Simulation summary

Li2CaGeO4 in I-42m, (100) surface, 10.3 Å film by DFT (PBE) → conduction band minimum below the vacuum level 3.37 eV
MgSn2GeO4, two-dimensional structure by hybrid DFT (HSE06) (remark: doubtful) → conduction band minimum below the vacuum level 2.52 eV